* monoclinic Y₆CrIn₂N₃ (No. 12): DFT (LDA) (remark: doubtful: it includes the strain energy of another functional's geometry) energy of mixing ΔE_mix (reference states: Y₂InN and Y₂CrN, both in space group R3̄m) -5.947 meV atom⁻¹